Calculated properties

Ca2AgCu3P4 in P-4m2, Sb substituting for P (site 3 of 3), 25% Sb by DFT (LDA) (remark: doubtful) -> refractive index at 589 nm 3.110
Ba3 O6 Zr2 in I4/mmm, neutral native O interstitial (O_{i}), 33-atom cell by DFT (r2SCAN) -> max. displacement of host atoms 0.425 Å
Zr3GeO8 in I-42m, Pd substituting for Ge, 1 in 4 by hybrid DFT (HSE06) -> calculated largest Eg near the Fermi energy 3.075 eV, calculated gap between the highest occupied and lowest unoccupied levels 3.075 eV
As3 Ga2 In2 P1 in Fmm2 by DFT (r2SCAN) -> calculated largest Eg near the Fermi energy 0.525 eV, calculated gap between the highest occupied and lowest unoccupied levels 0.525 eV
AlB2-type hafnium diboride, Cr substitutional on Hf (Cr_{Hf}), 1 in 8 by TM (remark: doubtful) -> substitution energy 3.1 eV
In4 Ni2 Sc3 in P-6 by DFT (r2SCAN) -> lattice parameter a 7.547 Å, unit-cell parameter c 3.501 Å
(001)-oriented Ag1 Au2 Cu2 Pd2 surface in C2/m, 17.7 Å film by r2SCAN+SOC -> surface energy σ 1.5 J/m²
scheelite-type scandium vanadate in I4_1/a, Pb substitutional on vanadium (Pb_{V}), 10% Pb by DFT (PBEsol) -> net spin magnetic moment per cell 1 Bohr magnetons, largest on-site spin moment 0.088 Bohr magnetons
(100)-oriented Ag1 Al1 Zr2 surface in I4/mmm, 4.3 Å film by DFT (r2SCAN) -> WF 3.7 eV
ordered Sn0.75Si0.25O2 in Immm by rigid-ion Morse (force field) -> polycrystalline shear modulus in the Voigt-Reuss-Hill approximation 114.5 GPa, VRH Young's modulus 294.0 GPa, max. Γ phonon freq. (computed cell) 931.8 cm⁻¹, alloy formation enthalpy from the P42/mnm parent compounds SiO2 and SnO2 75.82 meV per atom, isotropic Poisson ratio (VRH) 0.283, longitudinal sound speed in the polycrystalline material 7.688 km/s
As4 Rh6 Sc1 in P-6m2 by DFT (PBEsol) -> D(E) averaged from about 0.4 eV below to about 0.4 eV above EF 0.531 states/eV per atom
Ba2SeTe in Pmmn, (010) surface, 10.2 Å film by SevenNet-0 (machine-learned potential) -> surface energy σ 0.2 J/m²
La2CrIr3P4 in P-4m2, neutral La vacancy, 30-atom cell, from the pure elements by DFT (PBEsol) (remark: not the ground state) -> formation energy 4.9 eV
α-tin in Fd-3m, substitutional Co atom (Co_{Sn}), 1 in 32 by DFT (PBEsol) -> largest on-site spin moment 0.975 Bohr magnetons
Ca1 I1 N1 Sr1 in R3m by hybrid DFT (HSE06) -> calculated largest Eg near the Fermi energy 3.107 eV, calculated gap between the highest occupied and lowest unoccupied levels 3.107 eV
(100)-oriented Na2 Nb1 O4 Tl1 surface in I-42m, 11.8 Å film by hybrid DFT (HSE06) -> calculated lowest direct band-gap energy E_dir 3.845 eV
potassium manganese chloride in P2_1/m by DFT (r2SCAN) (remark: not the ground state; doubtful) -> me* 3.05 m_0
Al5 Nb1 Ni1 Ru5 in I-4m2, neutral Al vacancy (V_{Al}) (site 3 of 3), 24-atom cell, from the pure elements by MS0 (remark: doubtful: it includes the strain energy of another functional's geometry) -> formation energy 4.7 eV
Li1 Ru1 Si1 Ta1 in F-43m by DFT (r2SCAN) -> hole effective mass (harmonic mean over directions) 0.595 m_0
ZrNiB4 in Cmmm, (010) surface, 9.1 Å film by DFT (PBEsol) -> D(E) averaged from about 0.2 eV below to about 0.2 eV above EF 0.251 states/eV per atom
(100)-oriented As1 Au2 Rb1 S4 surface in I222, 9.3 Å film by PBEsol+D3 -> valence band maximum below the vacuum level 5.5 eV
Fe1 Ga1 Nb1 Ni1 in I-4m2 by DFT (r2SCAN) -> calculated electronic band gap 0.0 eV
(100)-oriented Al2 Ca1 Rh2 surface in P4/mbm, 11.1 Å film by PET-MAD-S 1.6 (machine-learned potential) -> surface energy σ 1.9 J/m²
(10-10)-oriented O8 Si1 Sr1 V2 surface in P-3, 4.6 Å film by WC -> conduction band minimum below the vacuum level 5.4 eV